DFT results

HSE06 (partly with r2SCAN force constants) + T-matrix and Boltzmann transport run on cubic diamond (carbon), Ti_i defect, charge state q = 0 (remark: the same calculation in r2SCAN missed its lab check; rough, as it's largely extrapolated to long waves; from a small supercell, whose images affect the defect strongly) finished: phononic thermal conductivity at 300 K with 1 × 10²¹ defects per cubic centimetre = 189 W/m-K